Computed values

At the collision-limit rate theory on ωB97M-V//ωB97X-D3(BJ) level, the gas-phase formation of ScHBr₂ and GeH₃Br from ScBr₃ and GeH₄ via ligand exchange (remark: not checked against measurements; no saddle was found, and the real rate may be far lower) shows a common logarithm of an upper bound on the high-pressure-limit reaction probability per collision at 100 °C of -18.2, a common logarithm of an upper bound on the high-pressure-limit reaction probability per collision at 200 °C of -14.0, a common logarithm of an upper bound on the high-pressure-limit reaction probability per collision at 300 °C of -11.2 and a common logarithm of an upper bound on the high-pressure-limit reaction probability per collision at 400 °C of -9.2.

At the collision-limit rate theory on ωB97M-V//ωB97X-D3(BJ) level, the gas-phase formation of TiH₄ and HI from TiH₃I and H₂ by protonolysis (remark: this method missed its lab check on rates; no saddle was found, and the real rate may be far lower) shows a common logarithm of an upper bound on the high-pressure-limit reaction probability per collision at 100 °C of -24.7, a common logarithm of an upper bound on the high-pressure-limit reaction probability per collision at 200 °C of -19.6, a common logarithm of an upper bound on the high-pressure-limit reaction probability per collision at 300 °C of -16.3 and a common logarithm of an upper bound on the high-pressure-limit reaction probability per collision at 400 °C of -13.9.

At the collision-limit rate theory on ωB97M-V//ωB97X-D3(BJ) level, the gas-phase formation of Sc(PH₂)Br₂ and HBr from ScBr₃ and PH₃ by protonolysis (remark: this method missed its lab check on rates; no saddle was found, and the real rate may be far lower) shows a common logarithm of an upper bound on the high-pressure-limit reaction probability per collision at 100 °C of -20.8, a common logarithm of an upper bound on the high-pressure-limit reaction probability per collision at 200 °C of -16.1, a common logarithm of an upper bound on the high-pressure-limit reaction probability per collision at 300 °C of -13.1 and a common logarithm of an upper bound on the high-pressure-limit reaction probability per collision at 400 °C of -10.9.